r2SCAN+rVV10 with HSE06 band edges gives Ni3Sn4 (20-1) on a CaSO4 (100) substrate (remark: this method failed a lab check: a barrier's change between two metals on one substrate) an n-type SBH of 3.43 eV and a p-type SBH of 4.78 eV.
r2SCAN with HSE06 band edges gives the interface between Hf5Si3 and AlGaN2 (000-1) (remark: this method failed its lab check) an n-type SBH of 1.54 eV and a p-type SBH of 2.64 eV.